When the reaction Ru(dmbd)(CO)3 → Ru(dmbd)(CO)2* + CO (Ru(dmbd)(CO)3 = tricarbonyl(2,3-dimethylbutadiene)ruthenium) on rutile SnO2(110) bearing 4.7 on-top (terminal) OH and 4.7 bridging OH per square nanometre (slab cell with a surface area of 1.29 nm²) is calculated with r2SCAN+rVV10 (remark: sensitive to the slab's thickness), the dTS(Ru–O) of the bond formed in the reaction is 2.39 angstrom, the Ru–C separation at the saddle point for the bond that breaks is 2.65 angstrom, the minimum possible magnitude of the transition state's imaginary frequency is 37 cm^-1 and the zero-point energy correction to the transition-state energy relative to the separated reactants is -0.03 eV.